DFT results

r²SCAN on r²SCAN+rVV10 geometries run on bare Rh(111), surface Rh atom (bonded to 9 Rh, and to 2 C of the adsorbate; 0.1 Å below the adsorbate-free surface's top heavy atom; one of 2 alike) beside intact adsorbed benzotriazole, coverage 1.01 per nm² finished: Bader charge of Rh (ground state) = 0.06 e, Bader charge of Rh (with the core hole, counting its charge) = -0.06 e, range of the initial-state Rh 3d5/2 shifts over the like atoms (highest less lowest) = 0.16 eV